DFT results

## the gas-phase reaction Hf(NMe2)2(OH)2 → Hf(NMe2)(OH)2 + NMe2
a collision-limit estimate on ωB97M-V//PBE0-D3(BJ) results
remark: not checked against measurements
log10 of an upper bound on the high-pressure rate constant in s⁻¹ (200 °C): -22.8
log10 of an upper bound on the high-pressure rate constant in s⁻¹ (300 °C): -15.6
log10 of an upper bound on the high-pressure rate constant in s⁻¹ (400 °C): -10.5

## RuAl(100) slab with one I atom substituted at the Ru site 1.3 Å below its Al-terminated surface
rev-vdW-DF2 results
remark: this method missed its lab check on pure metals; metastable, as the impurity lies over 1 eV lower away from the site
substitution energy (I taken from gaseous HI minus ½ H2, Ru returned to solid Ru): 4.50 eV
segregation energy (from the like site 4.3 Å deep, negative if this site is favored): 0.83 eV